DFT results

scandium mononitride (ScN) (space group Fm-3m), pure shear stress on the (111) plane in the [11-2] direction
functional: r²SCAN
remark: past the first instability in r2SCAN
normal strain ε_n across the shear plane at γ = 31.5%: 7.1 %
normal strain ε_n across the shear plane at γ = 35%: 8.5 %
normal strain ε_n across the shear plane at γ = 38.5%: 9.9 %
normal strain ε_n across the shear plane at γ = 42%: 11.4 %
normal strain ε_n across the shear plane at γ = 45.5%: 12.9 %
normal strain ε_n across the shear plane at γ = 49%: 14.5 %